Simulation summary

Q: What does optB86b-vdW give for neutral V_La (next to 4 As, 4 Ge and 8 Pd) in tetragonal La2Pd4Ge3As (P4mm) (simulation box of 30 atoms)?
A: The N(E) within ~0.4 eV of EF is 0.589 states/eV per atom.

Task: estimate the r2SCAN meta-GGA result for vanadium substituting for W in hR24-WB3 (25% V substitution).
Answer: N(E) within ~0.4 eV of EF 0.104 states/eV per atom

Task: estimate the r2SCAN+D3(BJ) result for neutral Al_In (site 2 of 3) in trigonal In3Al5N6P2 (P3m1) (simulation box of 64 atoms).
Answer: N(E) within ~0.4 eV of EF 0.052 states/eV per atom

Task: estimate the DFT (PBEsol) result for neutral Mn_N in monoclinic Mn6N (C2/m) (simulation box of 28 atoms).
Answer: N(E) within ~0.4 eV of EF 1.135 states/eV per atom

Q: What does optB86b-vdW give for Cd substituting for Ag (next to 6 Ag and 6 Pt) in Pt2Ag3 (R-3m) (1 in 21)?
A: The N(E) within ~0.4 eV of EF is 0.401 states/eV per atom.

Task: estimate the r2SCAN+SOC result for Sn_Zn in trigonal Mg3Y3AgCuZn (P3) (1 of 6 replaced).
Answer: N(E) within ~0.4 eV of EF 0.749 states/eV per atom

Task: estimate the rVV10 result for monoclinic TiHf2TaSe8 (P2/m).
Answer: N(E) within ~0.4 eV of EF 0.390 states/eV per atom

Task: estimate the DFT (PBEsol) result for the (10-10) surface plane of hexagonal PtAu (P6_3/mmc) (14.5-Å-thick slab).
Answer: N(E) within ~0.4 eV of EF 0.718 states/eV per atom

Task: estimate the r2SCAN meta-GGA result for Ag substituting for Zn (site 3 of 3) in Ti2Zn5Sn (Pbam) (1 in 20).
Answer: N(E) within ~0.4 eV of EF 0.437 states/eV per atom

Task: estimate the r2SCAN meta-GGA result for neutral Rh_Ru in tetragonal TaRu2Rh (P4/mmm) (simulation box of 32 atoms).
Answer: N(E) within ~0.4 eV of EF 0.880 states/eV per atom

Q: What does BLYP give for orthorhombic Co7Pd4Ni5 (Pmm2)?
A: The N(E) within ~0.4 eV of EF is 1.167 states/eV per atom, the spin polarization near the Fermi level is -70.30 % and the highest spin moment of any atom is 1.787 μB.

Task: estimate the HSE06 hybrid DFT result for neutral C_i in monoclinic Ag5Al7 (Pm) (simulation box of 24 atoms).
Answer: N(E) within ~0.4 eV of EF 0.247 states/eV per atom